BaNiGe(1 0 0) surface (Pnma), 8.8 Å thick
functional: PBEsol
N(E) within ~0.2 eV of E_F: 0.765 states/eV per atom

UBi2O6 (P-3m1)
functional: HISS
calculated band gap: 3.53 eV

Si2C(1 0 0) surface (I-4m2), 6.5 Å thick
functional: r2SCAN+rVV10
surface energy γ: 1.80 J m⁻²

BaSrO2(11-20) surface (P-6m2), 5.5 Å thick
functional: PBEsol
ionization potential (IP): 2.25 eV

ScIrCoGa(1 1 0) surface (F-43m), 6.4 Å thick
functional: PBEsol
work function φ: 4.15 eV

TiAuZn2 (F-43m)
functional: PET-OMat-S (machine-learned potential)
bulk modulus B: 114 GPa

BaCuGa3(1 0 0) surface (I4mm), 6.6 Å thick
functional: r2SCAN
N(E) within ~0.2 eV of E_F: 0.570 states/eV per atom

Nb3V5 (Cmmm)
functional: r2SCAN
atomic volume: 15.1 A^3/atom

NaNiO2 (Pmmn)
functional: BEEF-vdW
N(E) within ~0.2 eV of E_F: 0.265 states/eV per atom

Ru3Co4Ge2Si2 (P3m1), neutral antisite Ge on the Si sublattice (Ge_Si) (7-fold site), 33 atoms/cell
functional: PBEsol
average outward displacement of the defect's nearest neighbors: 0.033 Å
largest displacement of a host atom: 0.055 Å

RhPt3(1 0 0) surface (I4/mmm), 7.8 Å thick
functional: WC
remark: doubtful: it includes the strain energy of another functional's geometry
surface energy γ: 2.47 J m⁻²

Li2UBr6(1 1 0) surface (C2/m), 11.4 Å thick
functional: PET-OMat-S+D3(BJ) (machine-learned potential)
surface energy γ: 0.14 J m⁻²

CrRu5 (Cm), neutral antisite Cr on the Ru sublattice (Cr_Ru) (site 1 of 5), chromium-rich, 36 atoms/cell
functional: r2SCAN+rVV10
E_form: 0.57 eV

rock salt InTe, Hf substituting for In (Hf_In), substitution level 1/16
functional: r2SCAN
a-axis length: 6.251 Å
mean distance between the dopant and its 6 nearest neighbours: 2.914 Å
change in average atomic volume: 1.013 %

BaAuCu (P-6m2), neutral Au vacancy (V_Au), 24 atoms/cell
functional: r2SCAN
remark: doubtful
N(E) within ~0.4 eV of E_F: 0.427 states/eV per atom

ZrSeHI (R3m)
functional: PET-MAD-S 1.6+D3(BJ) (machine-learned potential)
lowest q = 0 optical phonon frequency ν_opt (minus sign if imaginary): 105.7 cm^-1

CaAg2Si2 (Fmmm)
functional: HSE06
N(E) within ~0.4 eV of E_F: 0.241 states/eV per atom

MgMnPd6 (I4mm)
functional: PBEsol
atomic volume: 14.6 A^3/atom

Ca2CrTaO6 (C2/m), neutral antisite Cr on the Ca sublattice (Cr_Ca), 40-atom supercell, referenced to the pure elements
functional: HSE06
remark: not the ground state; doubtful: it includes the strain energy of another functional's geometry
E_form: 3.70 eV

NbNiSi (Pnma)
functional: PBEsol
atomic volume: 13.2 A^3/atom

GeAsSe, isolated sheet
functional: HSE06
ionization potential (IP): 5.37 eV

Li2AgMnCl6 (P1), neutral antisite Ag on the Li sublattice (Ag_Li) (site 2 of 2), 30-atom supercell, referenced to the pure elements
functional: PBEsol
E_form: 2.90 eV

VRuMo2O10 (P4), neutral Mo vacancy, 28-atom cell, from the pure elements
functional: PBEsol
remark: doubtful
E_form: 7.54 eV

MnB2GeO6 (R-3), neutral O vacancy (V_O), 40-atom supercell, referenced to the pure elements
functional: HSE06
remark: doubtful: it includes the strain energy of another functional's geometry
E_form: 5.73 eV

Nb2WCrC2(1 1 0) surface (P4mm), 11.1 Å thick
functional: r2SCAN
surface energy γ: 2.29 J m⁻²

GdPd2O4 (I41/a), neutral interstitial C atom (C_i), 28-atom supercell, referenced to the pure elements
functional: BEEF-vdW
remark: doubtful: it includes the strain energy of another functional's geometry
E_form: 2.64 eV

W4MoGe5Si5 (P1), Al substituting for Ge (Al_Ge) (next to 2 Ge, 3 Si and 5 W), substitution level 1/10
functional: r2SCAN
substitutional energy: -0.80 eV

Zr2FePd (P4/mmm)
functional: r2SCAN
formation energy: -0.38 eV atom⁻¹

AmP(1 1 0) surface (Fm-3m), 10.0 Å thick
functional: r2SCAN
N(E) within ~0.2 eV of E_F: 1.464 states/eV per atom
spin polarization near E_F: 94.68 %
largest atomic spin magnetic moment: 6.444 μB

CuInSeS (Cc)
functional: PET-OMat-S (machine-learned potential)
atomic volume: 23.5 A^3/atom

Mg2Cd2SeTe3 (C2), neutral Te vacancy (V_Te) (site 1 of 3), 32 atoms/cell
functional: LDA
calculated widest band gap in the vicinity of the Fermi level: 1.341 eV
calculated HOMO-LUMO gap: 1.341 eV

CrHfCN (Cm), neutral N vacancy, 32-atom cell, from the pure elements
functional: r2SCAN
E_form: 2.85 eV